Simulation summary

compound	theory	remark	base-10 logarithm of the desorption rate constant in s⁻¹ at 200 °C	base-10 logarithm of the desorption rate constant in s⁻¹ at 300 °C	base-10 logarithm of the desorption rate constant in s⁻¹ at 400 °C
W(C<sub>6</sub>H<sub>6</sub>)<sub>2</sub> adsorbate on W(110)	detailed balance with unit sticking on r²SCAN+rVV10//rev-vdW-DF2	the same calculation in rev-vdW-DF2 missed its lab check on binding energies	-8.1	-3.9	-1.0
AlFI<sub>2</sub> adsorbed on RhAl(110) exposing both Al and Rh atoms	detailed balance with unit sticking on RPBE//rev-vdW-DF2	the same calculation in rev-vdW-DF2 missed its lab check on binding energies; a bond is so stretched that an adsorbate may be little more than its pieces; some starts fell apart, so it may be short-lived	-2.1	1.2	3.4
NH3 adsorbed on Si-terminated ZrSi2(021) (axes c < a < b)	detailed balance with unit sticking on optB88-vdW//rev-vdW-DF2	the same calculation in rev-vdW-DF2 missed its lab check on binding energies	6.6	8.2	9.3
IrCp(CO)2 adsorbed on Ir(111)	detailed balance with unit sticking on rev-vdW-DF2	this method missed its lab check on binding energies	-18.5	-11.9	-7.3
Cl_ad on the Si-terminated surface of (210)-oriented TiSi (cell edges b < c < a)	detailed balance with unit sticking on optB88-vdW//rev-vdW-DF2	the same calculation in rev-vdW-DF2 missed its lab check on binding energies	-25.6	-18.7	-13.9
HF adsorbed on Pt(111)	detailed balance with unit sticking on optB88-vdW//rev-vdW-DF2	the same calculation in rev-vdW-DF2 missed its lab check on binding energies	11.2	11.4	11.5
MoOI<sub>2</sub> adsorbate on Mo(111)	detailed balance with unit sticking on r²SCAN+rVV10//rev-vdW-DF2	the same calculation in rev-vdW-DF2 missed its lab check on binding energies; a bond is so stretched that an adsorbate may be little more than its pieces	-62.5	-48.3	-38.4
SiH<sub>2</sub>I<sub>2</sub> adsorption on Ni-terminated δ-Ni<sub>2</sub>Si(100), axes ordered b < a < c	detailed balance with unit sticking on rev-vdW-DF2	this method missed its lab check on binding energies; an adsorbate has partly split; some starts fell apart, so it may be short-lived	-10.1	-5.3	-2.0
Al(CH<sub>3</sub>)<sub>2</sub>I* on Al-terminated Al<sub>3</sub>Ti(110)	detailed balance with unit sticking on optB88-vdW//rev-vdW-DF2	the same calculation in rev-vdW-DF2 missed its lab check on binding energies; an adsorbate has partly split; some starts fell apart, so it may be short-lived	4.6	6.8	8.4
SiF<sub>4</sub> adsorbed on CoSi(100) exposing both Co and Si atoms	detailed balance with unit sticking on r²SCAN+rVV10//rev-vdW-DF2	the same calculation in rev-vdW-DF2 missed its lab check on binding energies; the slab's lower magnetic state isn't used	11.8	12.2	12.5
adsorbed CH<sub>3</sub>Cl on Si-terminated C54-TiSi<sub>2</sub>(111)	detailed balance with unit sticking on rev-vdW-DF2	this method missed its lab check on binding energies	12.4	12.8	13.0
AlH<sub>2</sub>I adsorbed on NiAl(110) exposing both Al and Ni atoms	detailed balance with unit sticking on rev-vdW-DF2	this method missed its lab check on binding energies	-4.1	-0.4	2.2